According to r2SCAN+rVV10, Cs3NaBr2 (P-3m1) has a density of 2.83 g/cm³, an energy above competing phases of 77 meV/atom, a cohesive energy of 2.37 eV/atom and a states at Fermi level of 0.21 per eV per atom.

According to r²SCAN, Mn₃CP (I4/mcm, #140) has a density of 6.09 g/cm³, an energy above competing phases of 90 meV/atom, a cohesive energy of 4.40 eV/atom and a states at Fermi level of 0.42 per eV per atom.

According to GGA-PBE, calcite lutetium borate has a density of 6.70 g/cm³, an energy above competing phases of -43 meV/atom and a cohesive energy of 7.01 eV/atom. In experiments on LuBO3 (phase not stated), the density is 6.9 g/cm³.

According to r²SCAN, Tc₄CH (Cmcm, #63) has a density of 10.10 g/cm³, an energy above competing phases of 146 meV/atom, a cohesive energy of 5.77 eV/atom and a states at Fermi level of 0.47 per eV per atom.

According to r²SCAN, orthorhombic β-lithium aluminate has a density of 2.72 g/cm³, an energy above competing phases of 6 meV/atom and a cohesive energy of 5.68 eV/atom. Experimentally, it has a density of 2.685 g/cm³ (β, orthorhombic).

At the GGA-PBE level, silver gallium selenide (R3̄m, #166) shows a density of 6.70 g/cm³, an energy above competing phases of 179 meV/atom, a cohesive energy of 2.87 eV/atom and a states at Fermi level of 0.35 per eV per atom. In experiments on AgGaSe2 (I-42d), the cohesive energy is 3.651 eV per atom (mass spectrometry). In experiments on AgGaSe2 (chalcopyrite, I-42d), the density is 5.84 g/cm³ (X-ray).

According to GGA-PBE, UPt₂ (Cmcm, #63) has a density of 17.84 g/cm³, an energy above competing phases of 19 meV/atom, a cohesive energy of 6.50 eV/atom and a states at Fermi level of 1.66 per eV per atom.

According to GGA-PBE, MgAg₂Sn (I4/mmm, #139) has a density of 7.39 g/cm³, a cohesive energy of 2.54 eV/atom and a states at Fermi level of 0.38 per eV per atom.

According to r2SCAN+U, NiAlCrO₄ (Imma, #74) has a density of 4.92 g/cm³ and an energy above competing phases of 4 meV/atom.

At the r2SCAN+rVV10 level, Ca₃BN₃ (P4/mmm, #123) shows a density of 2.85 g/cm³ and a cohesive energy of 5.22 eV/atom.

At the r²SCAN level, La2MgNi2 (P4/mbm) shows a density of 6.15 g/cm³, an energy above competing phases of -6 meV/atom, a cohesive energy of 4.02 eV/atom and a states at Fermi level of 0.71 per eV per atom.

According to HSE, Zn₃FeSe₃S (Pmm2, #25) has a density of 4.80 g/cm³.

At the r²SCAN level, KHgBr₃ (P2₁3, #198) shows a density of 3.85 g/cm³, an energy above competing phases of 69 meV/atom and a cohesive energy of 2.13 eV/atom.

According to r2SCAN+U, Ra2CoF6 (I4/mmm) has a density of 7.20 g/cm³ and an energy above competing phases of -8 meV/atom.

At the r²SCAN level, thallium gallium diselenide (I4̄m2, #119) shows a density of 6.81 g/cm³, an energy above competing phases of 59 meV/atom and a cohesive energy of 3.13 eV/atom. Experimentally, TlGaSe2 (C2/c) has a density of 6.4 g/cm³.

At the r2SCAN+rVV10 level, LiPdTe (P4/nmm, #129) shows a density of 6.98 g/cm³, a cohesive energy of 3.53 eV/atom and a states at Fermi level of 0.509 per eV per atom.

According to r²SCAN, V₂BrCl₃ (R3̄m, #166) has a density of 3.47 g/cm³, an energy above competing phases of 5 meV/atom and a cohesive energy of 4.04 eV/atom.

According to r2SCAN+U, CrVO₃F (P1, #1) has a density of 4.58 g/cm³ and an energy above competing phases of 38 meV/atom.

At the r2SCAN+rVV10 level, CaAgBi (P6₃mc, #186) shows a density of 7.57 g/cm³, an energy above competing phases of -25 meV/atom, a cohesive energy of 3.29 eV/atom and a states at Fermi level of 0.00 per eV per atom.

According to r2SCAN+rVV10, BaBiAuTe3 (Cmcm) has a density of 7.94 g/cm³ and a cohesive energy of 3.48 eV/atom.

At the GGA-PBE level, FeRhGe (Pnma, #62) shows a density of 9.43 g/cm³, an energy above competing phases of 115 meV/atom, a cohesive energy of 5.03 eV/atom and a states at Fermi level of 0.80 per eV per atom.

According to r2SCAN+rVV10, barium nickel fluoride (Cmc2₁, #36) has a density of 5.33 g/cm³, an energy above competing phases of 6 meV/atom and a cohesive energy of 5.06 eV/atom.

According to r²SCAN, MoSi2-type FeAl2 (I4/mmm) has a density of 4.81 g/cm³, a cohesive energy of 4.21 eV/atom and a states at Fermi level of 0.01 per eV per atom.

According to r²SCAN, tetragonal yttrium dicarbide has a density of 4.49 g/cm³, an energy above competing phases of 53 meV/atom, a cohesive energy of 6.81 eV/atom and a states at Fermi level of 0.25 per eV per atom. When YC2 (I4/mmm) is measured, the density is 4.528 g/cm³ (CaC2 type) and the cohesive energy is 6.81 eV per atom (tetragonal, atomization energy from thermochemical data at 298 K).